Task: estimate the harmonic transition-state theory on RPBE//rev-vdW-DF2 result for Rh(acac)(CO)(a) → Rh(acac)(a) + CO(a) at Rh(100) (acac: acetylacetonate).
Answer: log10 k$_{fwd}$ (s⁻¹) at 200 °C 7.8, log10 k$_{fwd}$ (s⁻¹) at 300 °C 8.7, log10 k$_{fwd}$ (s⁻¹) at 400 °C 9.4 and log10 of the reverse rate constant in s⁻¹ at 300 °C, per site at unit coverages 9.8

Task: estimate the harmonic transition-state theory on rev-vdW-DF2 result for MoCl$_{5}$(ads) → MoCl$_{4}$(ads) + Cl(ads) on Mo(110) at an Al precoverage of 14.3 nm⁻² (1.12 nm² of surface per periodic cell) (remark: this method missed its lab check on clean surfaces' barriers; it may split as it lands; may be too fast, as any rise to the separated fragments isn't counted).
Answer: log10 k$_{fwd}$ (s⁻¹) at 200 °C 12.1, log10 k$_{fwd}$ (s⁻¹) at 300 °C 12.2 and log10 k$_{fwd}$ (s⁻¹) at 400 °C 12.3

Task: estimate the harmonic transition-state theory on rev-vdW-DF2 result for the reaction Pt(CH3)3(Cp)* → Pt(CH3)2(Cp)* + CH3* on Si-terminated PtSi(011) (axes b < a < c) precovered with 17.7 Pt per nm² (1.58 nm² of surface per periodic cell) (remark: this method missed its lab check on clean surfaces' barriers; an adsorbed state may be short-lived; the barrier may be far too high, as the path may not begin at the reactant's lowest pose; may be too fast, as any rise to the separated fragments isn't counted).
Answer: log10 k$_{fwd}$ (s⁻¹) at 200 °C 4.9, log10 k$_{fwd}$ (s⁻¹) at 300 °C 6.5 and log10 k$_{fwd}$ (s⁻¹) at 400 °C 7.6

Task: estimate the harmonic transition-state theory on RPBE//rev-vdW-DF2 result for the reaction N2H4* → NH2NH* + H* on Ir(111) precovered with 7.8 CO per nm² (1.03 nm² cell) (remark: the layer rearranges into a higher form than its reference, and a lower one may exist).
Answer: log10 k$_{fwd}$ (s⁻¹) at 200 °C 6.2, log10 k$_{fwd}$ (s⁻¹) at 300 °C 7.4, log10 k$_{fwd}$ (s⁻¹) at 400 °C 8.3 and log10 of the reverse rate constant in s⁻¹ at 300 °C, per site at unit coverages 6.3

Q: What does harmonic transition-state theory on r²SCAN+rVV10//rev-vdW-DF2 give for the reaction Ru(Me-amd)2(CO)2* → Ru(CH3NC(CH3)NCH2)(Me-amd)(CO)2* + H* on Ru(10-15) precovered with 5.9 CO per nm² (1.69 nm² cell, Me-amd: N,N'-dimethylacetamidinate) (remark: the same calculation in rev-vdW-DF2 missed its lab check on clean surfaces' barriers; may be too fast, as any rise to the separated fragments isn't counted)?
A: The log10 k$_{fwd}$ (s⁻¹) at 200 °C is 4.7, the log10 k$_{fwd}$ (s⁻¹) at 300 °C is 6.2 and the log10 k$_{fwd}$ (s⁻¹) at 400 °C is 7.3.

Task: estimate the harmonic transition-state theory on RPBE//rev-vdW-DF2 result for the reaction Cu(hfac)(cod)* → Cu(cod)* + hfac* on Al-terminated θ-CuAl2(001) precovered with 3.8 CH3 per nm² (1.83 nm² cell, cod: 1,5-cyclooctadiene, hfac: hexafluoroacetylacetonate) (remark: the surface itself rearranges; a bond is so stretched that an adsorbate may be little more than its pieces; an adsorbed state may be short-lived; it may split as it lands; the search may have missed a lower arrangement of the layer; may be too fast, as any rise to the separated fragments isn't counted).
Answer: log10 k$_{fwd}$ (s⁻¹) at 200 °C 12.1, log10 k$_{fwd}$ (s⁻¹) at 300 °C 12.2 and log10 k$_{fwd}$ (s⁻¹) at 400 °C 12.3

Task: estimate the harmonic transition-state theory on optB88-vdW//rev-vdW-DF2 result for Ti(CH$_{3}$)Cl$_{3}$* → Ti(CH$_{3}$)Cl$_{2}$* + Cl* on Si-terminated C54-TiSi$_{2}$(111) with preadsorbed N(CH$_{3}$)$_{2}$ at 3.7 nm⁻² (1.36 nm² of surface per periodic cell) (remark: the same calculation in rev-vdW-DF2 missed its lab check on clean surfaces' barriers; the barrier may be far too high, as the path may not begin at the reactant's lowest pose; the saddle has no imaginary mode on a rigid slab; the surface itself rearranges; the layer rearranges into a higher form than its reference, and a lower one may exist; may be too fast, as any rise to the separated fragments isn't counted).
Answer: log10 k$_{fwd}$ (s⁻¹) at 200 °C -4.1, log10 k$_{fwd}$ (s⁻¹) at 300 °C -1.6, log10 k$_{fwd}$ (s⁻¹) at 400 °C 0.2 and log10 of the reactive sticking coefficient at 300 °C, neglecting site blocking by the layer -11.5

Q: What does harmonic transition-state theory on rev-vdW-DF2 give for SiBrCl$_{2}$* dissociation to SiCl$_{2}$* and Br* on Mo/Si-terminated t-MoSi$_{2}$(110) (remark: this method missed its lab check on barriers)?
A: The log10 k$_{fwd}$ (s⁻¹) at 200 °C is 12.2, the log10 k$_{fwd}$ (s⁻¹) at 300 °C is 12.3, the log10 k$_{fwd}$ (s⁻¹) at 400 °C is 12.4 and the log10 of the reverse rate constant in s⁻¹ at 300 °C, per site at unit coverages is 11.1.

Task: estimate the harmonic transition-state theory on rev-vdW-DF2 result for the reaction AlHCl* → AlH* + Cl* on Al/Ru-terminated RuAl(110) (remark: this method missed its lab check on barriers).
Answer: log10 k$_{fwd}$ (s⁻¹) at 200 °C 4.2, log10 k$_{fwd}$ (s⁻¹) at 300 °C 5.6, log10 k$_{fwd}$ (s⁻¹) at 400 °C 6.6 and log10 of the reverse rate constant in s⁻¹ at 300 °C, per site at unit coverages 11.4

Task: estimate the harmonic transition-state theory on optB88-vdW//rev-vdW-DF2 result for the surface dissociation step CH$_{2}$N(CH)CH$_{2}$CH$_{2}$N* + * → CHN(CH)CH$_{2}$CH$_{2}$N* + H* on Co/Si-terminated CoSi$_{2}$(110) (remark: the same calculation in rev-vdW-DF2 missed its lab check on barriers).
Answer: log10 k$_{fwd}$ (s⁻¹) at 200 °C 8.5, log10 k$_{fwd}$ (s⁻¹) at 300 °C 9.4, log10 k$_{fwd}$ (s⁻¹) at 400 °C 10.1 and log10 of the reverse rate constant in s⁻¹ at 300 °C, per site at unit coverages 7.9

Task: estimate the harmonic transition-state theory on optB88-vdW//rev-vdW-DF2 result for the reaction HfCp(NH)Cl* → HfCp(NH)* + Cl* on Hf/N-terminated HfN(100) (remark: the same calculation in rev-vdW-DF2 missed its lab check on barriers).
Answer: log10 k$_{fwd}$ (s⁻¹) at 200 °C 5.4, log10 k$_{fwd}$ (s⁻¹) at 300 °C 6.7, log10 k$_{fwd}$ (s⁻¹) at 400 °C 7.6 and log10 of the reverse rate constant in s⁻¹ at 300 °C, per site at unit coverages 7.8

Task: estimate the harmonic transition-state theory on RPBE//rev-vdW-DF2 result for the reaction Rh(CH2CHCH2)(CO)* → Rh(CH2CHCH2)* + CO* on Si-terminated MnP-type RhSi(011) (axes b < a < c) precovered with 6.3 Cl per nm² (1.58 nm² cell) (remark: the barrier may be far too high, as the path may not begin at the reactant's lowest pose).
Answer: log10 k$_{fwd}$ (s⁻¹) at 200 °C 2.9, log10 k$_{fwd}$ (s⁻¹) at 300 °C 4.7, log10 k$_{fwd}$ (s⁻¹) at 400 °C 6.0 and log10 of the reverse rate constant in s⁻¹ at 300 °C, per site at unit coverages 1.7